an O vacancy with added F near the interface of amorphous SiO2 on amorphous InGaZnO4 (model 2), 5.7 Å into the amorphous SiO2 from interface 1 by HISS (remark: one site in one model; one charge is only metastable; the same calculation in HSE06 missed its lab check) -> +1/0 trap level above the valence band edge of amorphous InGaZnO4 4.29 eV
oxygen vacancy with incorporated chlorine near the interface between amorphous Al2O3 and the amorphous InGaZnO4 beneath it, depth in a-InGaZnO4 = 6.4 Å, relative to interface 1 by r2SCAN (remark: one site in one model; a metastable level in HSE06; the glass itself may hold the carrier; includes a wider rearrangement of the stack; the same calculation in HSE06 missed its lab check) -> +2/+1 trap level above the valence band edge of amorphous InGaZnO4 0.20 eV
O vacancy with 2 Y substituting for 2 neighboring Hf near the a-HfO2/a-InGaZnO4 interface, depth in a-HfO2 = 0.0 Å, relative to interface 1 by TASK (remark: one site in one model; one charge is only metastable; a nearby site is lower; a lower state of another sort isn't counted; includes a wider rearrangement of the stack; the same calculation in HSE06 missed its lab check) -> 0/-1 trap level above the valence band edge of amorphous InGaZnO4 3.78 eV, 0/-2 trap level above the valence band edge of amorphous InGaZnO4 2.82 eV